First-principles data

Q: What does MACE-MPA-0 (machine-learned potential) give for TaTi3Si2Ge2 in Pmmm, #47 (remark: without LO-TO splitting)?
A: The ω_max(Γ) is 330 cm⁻¹.

Q: What does DFT (LDA) give for Cd2Si2P3Bi in C2?
A: The calculated Eg is 0.5 eV.